Simulation summary

Formula, Space group, Functional, Result
Si₇C, P-43m, "Boltzmann transport at a constant relaxation time (r2SCAN's bands fitted to HSE06's, with spin-orbit coupling)", CRTA Seebeck coefficient α at an n-type carrier density of 10²⁰ cm⁻³ and 300 K -37 μV K⁻¹; transport effective mass of holes for p = 10²⁰ cm⁻³ at 300 K 0.38 mₑ; thermopower at 300 K for hole doping of 10²⁰ cm⁻³ within the constant scattering time approximation 129 μV K⁻¹; peak σS² along the most favorable axis relative to σS² along the least favorable axis at equal n-type doping (300 K) 1.0; p-type power factor anisotropy at 300 K (best-axis peak over worst-axis value at the same doping) 1.0; Fermi surface complexity factor at 300 K for an electron concentration of 10²⁰ cm⁻³ 0.9
Hf₂HgC, R-3m, DFT (r2SCAN), formation enthalpy -0.72 eV per atom